DFT results

Within r2SCAN, a (010)-oriented surface of europium nickel phosphide EuNi2P4 in No. 70 (outermost layer 2 P, subsurface EuNi2) is found to have an E_vac − EF of 3.9 eV.
Within r2SCAN, a (11-23)-oriented surface of titanium sulfide Ti2S3 in No. 148 (outermost layer 3 S, subsurface 3 Ti) is found to have an E_vac − EF of 4.9 eV.